DFT results

PBEsol0 gives Hf3VO8 in C2/m (remark: doubtful) a calculated largest gap near EF of 3.401 eV.